AlRu$_{2}$P (P4/mmm, No. 123)
functional: r²SCAN
Ru 4d partial density of states at the Fermi level per eV per Ru atom: 0.18
Al 3p partial density of states at the Fermi level per eV per Al atom: 0.063
P 3p partial density of states at the Fermi level per eV per P atom: 0.065

Co$_{8}$NbZr$_{3}$ (R3m, No. 160)
functional: r²SCAN
Zr 4d partial density of states at the Fermi level per eV per Zr atom: 0.71
Nb 4d partial density of states at the Fermi level per eV per Nb atom: 1.75
Co 3d partial density of states at the Fermi level per eV per Co atom: 0.55

B33 PdZr
functional: r²SCAN
Zr 4d partial density of states at the Fermi level per eV per Zr atom: 0.67
Pd 4d partial density of states at the Fermi level per eV per Pd atom: 0.11

Sc2HfRh3Si3 (Amm2)
functional: r²SCAN
Sc 3d partial density of states at the Fermi level per eV per Sc atom: 0.48
Hf 5d partial density of states at the Fermi level per eV per Hf atom: 0.66
Rh 4d partial density of states at the Fermi level per eV per Rh atom: 0.51
Si 3p partial density of states at the Fermi level per eV per Si atom: 0.25

IrLa$_{4}$Si$_{3}$ (Pmm2, No. 25)
functional: r²SCAN
La 5d partial density of states at the Fermi level per eV per La atom: 0.73
La 4f partial density of states at the Fermi level per eV per La atom: 0.094
Ir 5d partial density of states at the Fermi level per eV per Ir atom: 0.45
Si 3p partial density of states at the Fermi level per eV per Si atom: 0.34

Ga$_{4}$Yb (I4/mmm, No. 139)
functional: r²SCAN
Yb 5d partial density of states at the Fermi level per eV per Yb atom: 0.14
Yb 4f partial density of states at the Fermi level per eV per Yb atom: 0.39
Ga 4s partial density of states at the Fermi level per eV per Ga atom: 0.047
Ga 4p partial density of states at the Fermi level per eV per Ga atom: 0.13

Al$_{15}$Ni$_{3}$Ge$_{4}$ (Im-3m, No. 229)
functional: r²SCAN
Ni 3d partial density of states at the Fermi level per eV per Ni atom: 0.10
Al 3p partial density of states at the Fermi level per eV per Al atom: 0.15
Ge 4s partial density of states at the Fermi level per eV per Ge atom: 0.022
Ge 4p partial density of states at the Fermi level per eV per Ge atom: 0.33

RhPdCuSn (F-43m)
functional: r²SCAN
Rh 4d partial density of states at the Fermi level per eV per Rh atom: 0.97
Pd 4d partial density of states at the Fermi level per eV per Pd atom: 0.38
Cu 3d partial density of states at the Fermi level per eV per Cu atom: 0.11
Sn 5s partial density of states at the Fermi level per eV per Sn atom: 0.044
Sn 5p partial density of states at the Fermi level per eV per Sn atom: 0.51

Pd$_{8}$MnV$_{2}$ (C2/m, No. 12)
functional: r²SCAN
V 3d partial density of states at the Fermi level per eV per V atom: 1.39
Mn 3d partial density of states at the Fermi level per eV per Mn atom: 0.17
Pd 4d partial density of states at the Fermi level per eV per Pd atom: 0.32

Au$_{3}$WTi$_{4}$ (P4/mmm, No. 123)
functional: r²SCAN
Ti 3d partial density of states at the Fermi level per eV per Ti atom: 1.17
W 5d partial density of states at the Fermi level per eV per W atom: 0.58
Au 5d partial density of states at the Fermi level per eV per Au atom: 0.15

TaTi$_{4}$B$_{6}$ (Cmmm, No. 65)
functional: r²SCAN
Ti 3d partial density of states at the Fermi level per eV per Ti atom: 0.84
Ta 5d partial density of states at the Fermi level per eV per Ta atom: 0.45
B 2p partial density of states at the Fermi level per eV per B atom: 0.081

PdPt2 (I4/mmm)
functional: r²SCAN
Pd 4d partial density of states at the Fermi level per eV per Pd atom: 1.45
Pt 5d partial density of states at the Fermi level per eV per Pt atom: 1.50

ScRh5In4 (P4/mmm)
functional: r²SCAN
Sc 3d partial density of states at the Fermi level per eV per Sc atom: 0.30
Rh 4d partial density of states at the Fermi level per eV per Rh atom: 0.67
In 5s partial density of states at the Fermi level per eV per In atom: 0.021
In 5p partial density of states at the Fermi level per eV per In atom: 0.24

Ir$_{2}$Mg$_{2}$Si (C2/c, No. 15)
functional: r²SCAN
Ir 5d partial density of states at the Fermi level per eV per Ir atom: 0.21
Si 3p partial density of states at the Fermi level per eV per Si atom: 0.16

NiLaAsN (P4/nmm, No. 129)
functional: r²SCAN
La 5d partial density of states at the Fermi level per eV per La atom: 0.26
La 4f partial density of states at the Fermi level per eV per La atom: 0.078
Ni 3d partial density of states at the Fermi level per eV per Ni atom: 0.57
As 4s partial density of states at the Fermi level per eV per As atom: 0.031
As 4p partial density of states at the Fermi level per eV per As atom: 0.23
N 2p partial density of states at the Fermi level per eV per N atom: 0.089

Ba2NiIrGa6 (R-3m)
functional: r²SCAN
Ba 5d partial density of states at the Fermi level per eV per Ba atom: 0.28
Ni 3d partial density of states at the Fermi level per eV per Ni atom: 0.44
Ir 5d partial density of states at the Fermi level per eV per Ir atom: 0.66
Ga 4s partial density of states at the Fermi level per eV per Ga atom: 0.050
Ga 4p partial density of states at the Fermi level per eV per Ga atom: 0.34

Sn$_{2}$Au$_{3}$Rb$_{2}$ (P2$_{1}$/c, No. 14)
functional: r²SCAN
Au 5d partial density of states at the Fermi level per eV per Au atom: 0.065
Sn 5s partial density of states at the Fermi level per eV per Sn atom: 0.021
Sn 5p partial density of states at the Fermi level per eV per Sn atom: 0.75

Ga$_{2}$Ni$_{2}$La (I4/mmm, No. 139)
functional: r²SCAN
La 5d partial density of states at the Fermi level per eV per La atom: 0.81
La 4f partial density of states at the Fermi level per eV per La atom: 0.11
Ni 3d partial density of states at the Fermi level per eV per Ni atom: 0.64
Ga 4s partial density of states at the Fermi level per eV per Ga atom: 0.052
Ga 4p partial density of states at the Fermi level per eV per Ga atom: 0.60

Zn$_{2}$Ni$_{9}$Hf (P4/mmm, No. 123)
functional: r²SCAN
Hf 5d partial density of states at the Fermi level per eV per Hf atom: 0.24
Ni 3d partial density of states at the Fermi level per eV per Ni atom: 0.64
Zn 3d partial density of states at the Fermi level per eV per Zn atom: 0.019

AuAg$_{14}$As (Amm2, No. 38)
functional: r²SCAN
Ag 4d partial density of states at the Fermi level per eV per Ag atom: 0.040
Au 5d partial density of states at the Fermi level per eV per Au atom: 0.080
As 4s partial density of states at the Fermi level per eV per As atom: 0.047
As 4p partial density of states at the Fermi level per eV per As atom: 0.57

Ta5SnB2 (I4/mcm)
functional: r²SCAN
Ta 5d partial density of states at the Fermi level per eV per Ta atom: 0.46
Sn 5s partial density of states at the Fermi level per eV per Sn atom: 0.009
Sn 5p partial density of states at the Fermi level per eV per Sn atom: 0.051
B 2p partial density of states at the Fermi level per eV per B atom: 0.083

Mg$_{3}$La$_{2}$Ba (P4/mmm, No. 123)
functional: r²SCAN
Ba 5d partial density of states at the Fermi level per eV per Ba atom: 1.35
La 5d partial density of states at the Fermi level per eV per La atom: 1.38
La 4f partial density of states at the Fermi level per eV per La atom: 0.12

V$_{2}$Nb$_{2}$GeSi (P4mm, No. 99)
functional: r²SCAN
Nb 4d partial density of states at the Fermi level per eV per Nb atom: 0.64
V 3d partial density of states at the Fermi level per eV per V atom: 0.49
Ge 4s partial density of states at the Fermi level per eV per Ge atom: 0.003
Ge 4p partial density of states at the Fermi level per eV per Ge atom: 0.053
Si 3p partial density of states at the Fermi level per eV per Si atom: 0.058

Zn$_{2}$Cu$_{2}$PtNi$_{2}$ (C2/m, No. 12)
functional: r²SCAN
Ni 3d partial density of states at the Fermi level per eV per Ni atom: 1.03
Pt 5d partial density of states at the Fermi level per eV per Pt atom: 0.60
Cu 3d partial density of states at the Fermi level per eV per Cu atom: 0.11
Zn 3d partial density of states at the Fermi level per eV per Zn atom: 0.011